Calculated properties

Within r2SCAN+rVV10 on rescaled r2SCAN geometries, interstitial B in Zr (space group P63/mmc) (under 1 bar each of B2H6 and H2, if no compound forms) (remark: the same calculation in r2SCAN missed its lab check on heats of solution; beyond the dilute limit, so only a formal value) is found to have a log₁₀ ceq (dissolved B atoms per host atom, T = 100 °C) of 15.8, a log₁₀ ceq (dissolved B atoms per host atom, T = 400 °C) of 11.1 and a log₁₀ ceq (dissolved B atoms per host atom, T = 800 °C) of 9.0.
The boron interstitial (B(i)) in V2N (space group #162) (p(B2H6) = p(H2) = 1 bar, assuming no compound formation) was studied in r2SCAN+rVV10 on rescaled r2SCAN geometries (remark: not checked against measurements; the lowest interstitial has a host atom off its site, which may take a high barrier to reach; in the undisturbed crystal it would dissolve less, bind to vacancies more strongly and perhaps move faster; beyond the dilute limit, so only a formal value), where its log₁₀ ceq (dissolved B atoms per host atom, T = 100 °C) equals -1.7, its log₁₀ ceq (dissolved B atoms per host atom, T = 400 °C) equals 1.1 and its log₁₀ ceq (dissolved B atoms per host atom, T = 800 °C) equals 2.5.